Computed values

formula; method; distance to the closest Cu atom at the transition state for the easiest surface hop [Å]; transition-state height above the clean surface's topmost atom, for the lowest-barrier hop [Å]; q_Bader at the saddle point of the easiest hop [e]; magnitude of the Hirshfeld atomic spin population N↑ − N↓ of the adatom at the easiest hop's saddle point [Bohr magnetons]
single fluorine atom on the (100) face of copper; r2SCAN+rVV10; 2.00; 1.39; -0.73; 0.00